{"compound": "Ra2UO10P2", "space_group": "C2/m, No. 12", "method": "r2SCAN shifted to the HSE06 gap", "zero-frequency electronic refractive index": 1.71, "optical permittivity ε_opt": 2.94, "real refractive index (589 nm)": 1.74, "double refraction at long wavelengths": 0.072, "birefringence (λ = 589 nm)": 0.067, "Abbe number": 45}
{"compound": "NiSbO4", "space_group": "Imma", "method": "r2SCAN+U shifted to the HSE06 gap", "zero-frequency electronic refractive index": 2.11, "optical permittivity ε_opt": 4.47, "real refractive index (589 nm)": 2.27, "double refraction at long wavelengths": 0.229, "birefringence (λ = 589 nm)": 0.265, "lowest photon energy with direct absorption coefficient α_dir ≥ 1 μm⁻¹ [eV]": 2.66}